Simulation summary

| Crystal | Space group | Case | Theory | Remark | Result |
|---|---|---|---|---|---|
| reaction Co(iPr-dad)2* → Co(CH3CH(CH3)NCHCNCH(CH3)CH3)(iPr-dad)* + H* on Co/Si-terminated CoSi(100) precovered with 5.1 Cl per nm² | - | 1.56 nm² cell, iPr-dad: 1,4-diisopropyl-1,4-diazabutadiene | rev-vdW-DF2 | this method missed its lab check on clean surfaces' barriers; the barrier may be far too high, as the path may not begin at the reactant's lowest pose | energy barrier for the surface reaction from the adsorbed initial state 0.76 eV |
| Hf | P6<sub>3</sub>/mmc, No. 194 | interstitial boron diffusion | r2SCAN+rVV10 on rescaled r2SCAN geometries | the same calculation in r2SCAN missed its lab check on diffusivities | migration energy E<sub>m</sub> within the (001) plane excluding ZPE 2.15 eV; energy barrier to diffusion parallel to the (001) plane with zero-point vibrational energy from r2SCAN 2.11 eV |
| Si DB (N_3 back-bonds) with added Br near the SiO<sub>2</sub>/Si<sub>3</sub>N<sub>4</sub> interface | - | z = 6.8 Å into amorphous Si<sub>3</sub>N<sub>4</sub>, with z = 0 at interface 1 | DFT-HSE06 | one site in one model; a nearby site is lower; a lower state of another sort isn't counted; the site was built around H, so may be tight; a lower structure may be missing; not checked against measurements | energy gain on capture of a free Br atom (positive if bound) without change of the charge state 0 2.61 eV |
| supported Sn_3 cluster on bare GaAs(110) | - | lowest-energy structure found, unreacted with the surface | rev-vdW-DF2 | the same calculation in r2SCAN+rVV10 missed its lab check; the program warned about an electronic state; the flat form isn't level | E<sub>b</sub> = (E<sub>slab</sub> + n E<sub>atom</sub> − E<sub>cluster</sub>/slab)/n 2.91 eV |
| rutile SnO2 | P42/mnm | vanadium (V, which isn't a vacancy) on Sn's site, net spin 1 μB at charge +2 and 0 μB at charge +1 | DD-r2SCAN | - | (1+/2+) thermodynamic transition level above the valence band edge 0.84 eV; (1+/2+) thermodynamic transition level below the conduction band edge 3.15 eV |
| CoCl adsorbed on the (110) face of CoAl terminated by both aluminum and cobalt and already bearing 17.6 cobalt adatoms per square nanometer | - | surface cell area 0.91 nm² | RPBE//rev-vdW-DF2 | the same calculation in rev-vdW-DF2 missed its lab check on clean surfaces; may include the slab's own magnetism; an adsorbed state may be short-lived; the program warned about an electronic state | shift in adsorption energy vs. the clean surface (positive if weaker) 0.18 eV |
| outward diffusion of H at the Al-terminated γ-TiAl(110) surface | - | indices of the four-atom cell, 1.5 H atoms/nm², from its most stable site 2.15 to 5 Å deep to that up to 2.15 Å deep | rev-vdW-DF2 | not checked against measurements | overall activation barrier E<sub>a</sub> (not ZPE-corrected) 0.55 eV; ΔZPE‡ 0.05 eV; pre-exponential factor at 300 °C 5.4e+12 s⁻¹ |
| AlN(0001) with 0.75 F per top-layer Al atom | - | Cl atom (bonded to Al of the surface) of reacted SiMe3Cl (split into C3H9Si (on F) and Cl (on Al)), 1.00 nm⁻² coverage | HSE06 ΔSCF on r2SCAN+rVV10 geometries | its lab check passed, but had no case like this; the slab has an unscreened polarization field; the slab's own field lowers the top's lines by roughly 0.55 eV against the substrate's; other products may be lower | Cl 2p3/2 core ionization energy (relative to the vacuum level of the surface with no adsorbate, calibrated using one experimental peak) 204.71 eV |